r²SCAN+rVV10 run on polar orthorhombic ZrO2 (space group 29) with cation-site Gd at 6.25% and compensating O vacancies on 1.56% of the O sublattice, epitaxially strained to the (111) plane of the polar phase at +2% biaxial strain, in its own lowest-energy orientation, single Zr30Gd2O63 SQS (remark: not checked against measurements) finished: smallest of the three pseudocubic lattice parameters = 5.129 Å, middle pseudocubic lattice parameter = 5.162 Å, largest pseudocubic lattice parameter = 5.318 Å
PBEsol run on Ca-doped, O-deficient tetragonal Hf0.5Zr0.5O2 (P42/nmc) with Ca on 6.25% of cation sites and compensating vacancies on 3.12% of O sites, epitaxially strained to the (001) plane of the polar phase at 0% biaxial strain, in its own lowest-energy orientation, single Hf15Zr15Ca2O62 SQS (remark: not checked against measurements; the tetragonal cell is distorted, and is tetragonal only on average) finished: smallest of the three pseudocubic lattice parameters = 5.039 Å, middle pseudocubic lattice parameter = 5.081 Å, largest pseudocubic lattice parameter = 5.249 Å
PBEsol run on antipolar orthorhombic (Pbca) ZrO2 with Al on 6.25% of the cation sites, Sc on 6.25% of the cation sites and compensating vacancies on 3.12% of the O sites, stress-free, one quasi-random Zr28Al2Sc2O62 cell (remark: not checked against measurements) finished: smallest of the three pseudocubic lattice parameters = 5.024 Å, middle pseudocubic lattice parameter = 5.055 Å, largest pseudocubic lattice parameter = 5.192 Å
r²SCAN+rVV10 run on antipolar orthorhombic (Pbca) Hf0.5Zr0.5O2 with Cd on 3.12% of the cation sites and compensating vacancies on 1.56% of the O sites, stress-free, one quasi-random Zr16Hf15CdO63 cell (remark: not checked against measurements) finished: smallest of the three pseudocubic lattice parameters = 5.013 Å, middle pseudocubic lattice parameter = 5.086 Å, largest pseudocubic lattice parameter = 5.244 Å
LDA run on tetragonal (P42/nmc) ZrO2 with Yb on 12.5% of the cation sites and compensating vacancies on 3.12% of the O sites, stress-free, one quasi-random Zr28Yb4O62 cell (remark: not checked against measurements) finished: smallest of the three pseudocubic lattice parameters = 5.054 Å, middle pseudocubic lattice parameter = 5.062 Å, largest pseudocubic lattice parameter = 5.078 Å
r²SCAN run on Sc-doped, O-deficient tetragonal HfO2 (P42/nmc) with Sc on 6.25% of cation sites and compensating vacancies on 1.56% of O sites, epitaxially strained to the (001) plane of the polar phase at -3% biaxial strain, in its own lowest-energy orientation, single Hf30Sc2O63 SQS (remark: not checked against measurements; the tetragonal cell has distorted in this method) finished: smallest of the three pseudocubic lattice parameters = 4.879 Å, middle pseudocubic lattice parameter = 5.083 Å, largest pseudocubic lattice parameter = 5.245 Å
PBEsol run on antipolar orthorhombic Pbca HfO2 with a calcium cation fraction of 3.12% and a compensating oxygen-vacancy concentration of 1.56% of O sites, epitaxially strained to the (111) plane of the polar phase at +2% biaxial strain, in its own lowest-energy orientation, single Hf31CaO63 SQS (remark: not checked against measurements) finished: smallest of the three pseudocubic lattice parameters = 5.055 Å, middle pseudocubic lattice parameter = 5.099 Å, largest pseudocubic lattice parameter = 5.274 Å
r²SCAN+rVV10 run on P21/c ZrO2 with 12.5% of the cations replaced by Ce, epitaxially strained to the (111) plane of the polar phase at +2% biaxial strain, in its own lowest-energy orientation, single Zr28Ce4O64 SQS (remark: not checked against measurements) finished: smallest of the three pseudocubic lattice parameters = 5.038 Å, middle pseudocubic lattice parameter = 5.173 Å, largest pseudocubic lattice parameter = 5.382 Å
r²SCAN+rVV10 run on La-doped monoclinic HfO2 (P21/c) with La on 6.25% of cation sites and charge-compensating vacancies on 1.56% of O sites, epitaxially strained to the (001) plane of the polar phase at +3% biaxial strain, in its own lowest-energy orientation, single Hf30La2O63 SQS (remark: not checked against measurements) finished: smallest of the three pseudocubic lattice parameters = 5.105 Å, middle pseudocubic lattice parameter = 5.195 Å, largest pseudocubic lattice parameter = 5.421 Å
LDA run on tetragonal (P42/nmc) HfO2, clamped to the polar phase's (001) plane at 0% biaxial strain, in its own lowest orientation (remark: not checked against measurements) finished: smallest of the three pseudocubic lattice parameters = 4.977 Å, middle pseudocubic lattice parameter = 4.999 Å, largest pseudocubic lattice parameter = 5.182 Å
r²SCAN+rVV10 run on Te-doped tetragonal HfO2 (P42/nmc) with 12.5% of the cation sites substituted, zero pressure, one Hf28Te4O64 SQS (remark: not checked against measurements; the tetragonal cell is distorted, and is tetragonal only on average) finished: smallest of the three pseudocubic lattice parameters = 5.096 Å, middle pseudocubic lattice parameter = 5.141 Å, largest pseudocubic lattice parameter = 5.260 Å
LDA run on monoclinic (P21/c) HfO2 with Sc on 3.12% of the cation sites and Nb on 3.12% of the cation sites, stress-free, one quasi-random Hf30ScNbO64 cell (remark: not checked against measurements) finished: smallest of the three pseudocubic lattice parameters = 5.043 Å, middle pseudocubic lattice parameter = 5.136 Å, largest pseudocubic lattice parameter = 5.209 Å
LDA run on monoclinic (P21/c) Hf0.5Zr0.5O2 with Al on 12.5% of the cation sites, Ti on 6.25% of the cation sites and compensating vacancies on 3.12% of the O sites, stress-free, one quasi-random Hf13Zr13Al4Ti2O62 cell (remark: not checked against measurements) finished: smallest of the three pseudocubic lattice parameters = 5.024 Å, middle pseudocubic lattice parameter = 5.065 Å, largest pseudocubic lattice parameter = 5.210 Å
PBEsol run on Sc/P co-doped tetragonal Hf0.5Zr0.5O2 (P42/nmc) with 3.12% Sc and 3.12% P on the cation sites, zero pressure, one Hf15Zr15ScPO64 SQS (remark: not checked against measurements) finished: smallest of the three pseudocubic lattice parameters = 5.055 Å, middle pseudocubic lattice parameter = 5.056 Å, largest pseudocubic lattice parameter = 5.160 Å
r²SCAN+rVV10 run on Sc-doped, O-deficient tetragonal Hf0.5Zr0.5O2 (P42/nmc) with Sc on 12.5% of cation sites and compensating vacancies on 3.12% of O sites, epitaxially strained to the (111) plane of the polar phase at -2% biaxial strain, in its own lowest-energy orientation, single Hf14Zr14Sc4O62 SQS (remark: not checked against measurements) finished: smallest of the three pseudocubic lattice parameters = 5.048 Å, middle pseudocubic lattice parameter = 5.052 Å, largest pseudocubic lattice parameter = 5.127 Å
PBEsol run on Si-substituted Hf0.5Zr0.5O2 in the antipolar orthorhombic Pbca structure (3.12% of cation sites) with uncompensated vacancies on 1.56% of the O sublattice, zero pressure, one Zr16Hf15SiO63 SQS (remark: not checked against measurements) finished: smallest of the three pseudocubic lattice parameters = 4.993 Å, middle pseudocubic lattice parameter = 5.042 Å, largest pseudocubic lattice parameter = 5.220 Å